Calculated properties

At the r2SCAN on HSE06 geometries level, Fe on Al's site in α-Al2O3 (R-3c) (charge +1, spin 1, about C1 symmetry, nucleus: O with 1 Fe at 1.87 Å and 3 Al at 1.88 to 2.03 Å, 1.87 Å from the atom with the most spin, the lower in isotropic coupling's size of 2 such) shows an electric quadrupole interaction constant eQV_zz/h of O-17 of -4.72 MHz and a net spin within the atom's Voronoi cell of 0.032 electrons.

According to HSE06, interstitial O in a non-crystalline In-Ga-Zn mixed oxide (In:Ga:Zn = 2:1:1 by moles of metal) (Fermi energy at EC, chemical potential set by ½O2) (remark: a learned potential made the glass; not checked against measurements, and a related check on crystals missed) has a formation energy spread (1σ) over sites at charge 0 of 0.17 eV and a formation energy spread (1σ) over sites at charge -2 of 0.38 eV.

At the r2SCAN-D4/SMD//B3LYP-D4 level, cleavage of the Si–O bond by the oxygen atom of NH2OH in a Si(OSiH3)F2-OSiH3 cluster representing SiO2 in water (explicit solvation by 3 further H2O, 1 mol dm⁻³ etchant, by an associative mechanism) (remark: this method missed its lab check; the change with temperature is unreliable) shows a log₁₀(k_TST/s⁻¹) per bond (80 °C, [etchant] = 1 M) of 5.2.

According to r2SCAN-D4//ωB97X-D3(BJ), the gas-phase reaction HCl + Si(OCH3)(OSiH3)3 → Si(OH)(OSiH3)3 + CH3Cl (second reactant: a molecular model of a methoxy group; surface modeled: silica) (remark: not checked against measurements) has a ΔH‡ (298 K, singlet path, vs. separated reactants) of 201.1 kJ mol⁻¹.

According to r2SCAN+rVV10, the reaction O-H* + HfCl4 → O-HfCl3* + HCl at a full inhibitor layer of acetylacetone (enol) (bound by Hacac + OH* → C5H7O2* + H2O; 2.8 per nm²) on native copper oxide modeled as Cu2O(100) with 5.6 bridging OH nm⁻² (surface cell area 1.43 nm²) (remark: not checked against measurements) has an apparent activation energy relative to the separated reactants of 0.38 eV, a transition-state energy relative to the adsorbed state of 0.71 eV, a TS energy on the inhibited surface relative to that on the uninhibited surface, each at its best site of 1.30 eV, a ΔE_rxn (separated reactants → adsorbed products) of 0.23 eV and an energy of the separated products relative to the separated reactants of -0.11 eV.

At the HSE06 level, Mn on Si's site in beta-Si3N4 (P63/m) (charge -2, spin 5/2, about Cs symmetry) shows a total spin population on the Mn atoms of 4.47 electrons, a total spin population on the N atoms of 0.39 electrons and a total spin population on the Si atoms of 0.14 electrons.

At the transition-state theory on optB88-vdW//r2SCAN+rVV10 level, HfCl4 adsorbed on a full inhibitor layer of aniline (bound by aniline → C6H6N* + ½ H2; 2.0 per nm²) on bare Co(0001) (1.47 nm² cell, gas at 10 Pa) (remark: not checked against measurements; the inhibitors move aside, over an unknown barrier; with estimated vibrations) shows a log₁₀ of the equilibrium fractional surface coverage of the undissociated molecule at 250 °C, reactions excluded of 0.0.

According to rev-vdW-DF2, a 3-layer stack of WSe2 in AbA BcB AbA stacking (sites lettered from the bottom, anions in capitals, in an applied vertical field D/ε0, positive upward, atoms held fixed, steps are vacuum above minus below, without the applied field's own drop) (remark: not checked against measurements) has an electrostatic potential step at D/ε0 = -2 V/nm of -3402.2 mV, an electrostatic potential step at D/ε0 = -1 V/nm of -1700.8 mV, an electrostatic potential step at D/ε0 = -0.4 V/nm of -680.4 mV, an electrostatic potential step at D/ε0 = 0 V/nm of 0.0 mV, an electrostatic potential step at D/ε0 = 0.4 V/nm of 680.4 mV and an electrostatic potential step at D/ε0 = 1 V/nm of 1700.8 mV.

At the r2SCAN+rVV10//rev-vdW-DF2 level, the reaction BHCl2* → BCl2* + H* on Ni(111) (remark: not checked against measurements) shows a ΔrE for separately adsorbed species of 0.04 eV.

According to HISS, the N-vacancy pair (N_Ge–V_Ge) in diamond-cubic germanium (net spin moment: 1 μB for charge 0, 0 μB for charge -1) (remark: the spin is unsure; a lower electronic state was found; such values missed their lab check) has an E_rel (q = 0, from the q = -1 geometry) of 0.21 eV, a Huang–Rhys factor for lattice relaxation after the charge-state change -1 → 0, evaluated in charge state 0 of 18, an effective phonon energy ħΩ in charge state 0, along the 0/-1 configuration coordinate of 12 meV, an E_rel (q = -1, from the q = 0 geometry) of 0.26 eV, a Huang–Rhys factor for lattice relaxation after the charge-state change 0 → -1, evaluated in charge state -1 of 18 and an effective phonon energy ħΩ in charge state -1, along the 0/-1 configuration coordinate of 14 meV.

At the r2SCAN level, Fe-doped m-ZrO2 (P21/c), 18.8 cat% Fe, with 4.69% compensating O vacancies (stress-free, Zr26Fe6O61 SQS supercell, one configuration) (remark: not checked against measurements; an electronic state is unsure) shows a ⟨ε∞⟩ of 5.03.

At the harmonic transition-state theory on RPBE//rev-vdW-DF2 level, the bond scission of adsorbed CH3CH2NHCH3 that gives CH3CHNHCH3* and H* on ruthenium (10-15) shows a log10(kf/s⁻¹) at 200 °C of 8.3, a log10(kf/s⁻¹) at 300 °C of 9.1, a log10(kf/s⁻¹) at 400 °C of 9.6, a lg(k_rev/s⁻¹) at 300 °C, site-normalised, unit coverages of 4.6 and a log10 of the fraction of gas-phase collisions with the surface that lead to reaction at 300 °C of -3.1.